When the (010) surface plane of monoclinic CdMgSSe in Cm (4.2 Å thick layer) is calculated with DFT-LDA, the valence band maximum below the vacuum level is 6.4 eV.

We ran HSE06 hybrid DFT on the (10-10) surface of Sc4PtCu2Ga in R-3m (4.0 Å film) and found that its mean density of states in a window of roughly ±0.2 eV centred on E_F is 0.722 states/eV per atom.

When the (101) surface plane of tetragonal Ni2TiSi3 in I4/mmm (3.7 Å thick layer) is calculated with PET-OMat-S (machine-learned potential), the surface energy is 1.8 J/m2.

When an atomically thin sheet of UB2O6 is calculated with HISS, the valence band maximum below the vacuum level is 10.1 eV.

When orthorhombic Ni2Cu2IrTa in Imm2 is calculated with MS-PBEl, the formation energy from the elements is -0.2 eV/atom.

When selenium-site iodine in trigonal CrRbSe2 in P-3m1 (1/18 substitution) is calculated with GGA-PBEsol, the net spin magnetisation per cell is 28 μ_B and the maximum site-projected spin moment is 3.044 μ_B.

We ran MS-PBEl on an atomically thin sheet of rhombohedral Sn3S4Se2 in R3 (thickness 1 layer) and found that its calculated band-gap energy is 1.6 eV.

We ran EV93 on Fe substituting for Si (site 1 of 3) in orthorhombic BaSi2 in Pnma (1 in 32) and found that its net spin magnetisation per cell is 4.002 μ_B and its maximum site-projected spin moment is 2.903 μ_B.

When cubic Sr2NaO6I in Fm-3m is calculated with WC, the compression modulus is 94 GPa.

When boron-site fluorine in cubic YB6 in Pm-3m (1/24 substitution) is calculated with HISS, the mean density of states in a window of roughly ±0.4 eV centred on E_F is 0.099 states/eV per atom.

We ran r2SCAN meta-GGA on the (110) surface plane of cubic CrMo in Pm-3m (8.4 Å thick layer) and found that its surface energy is 3.2 J/m2.

We ran r2SCAN+SOC on germanium-site cadmium in cubic Co7Hf4Ge6 in Im-3m (1/12 substitution) and found that its mean density of states in a window of roughly ±0.4 eV centred on E_F is 0.384 states/eV per atom.